First-principles data

KTlCl₄ (I4₁/a) was studied in DD-RSH-CAM with spin-orbit coupling, where its calculated bandgap energy equals 5.56 eV.